Calculated properties

r2SCAN predicts that Sr2BiMnS5 [#36] has a G of 20.4 GPa, a Young's modulus of 53.5 GPa, a Poisson ratio (ν) of 0.31, a mass per unit volume of 4.50 g cm⁻³, a hydrostatic bulk modulus of 46.3 GPa and an elastic anisotropy (universal index) of 0.89.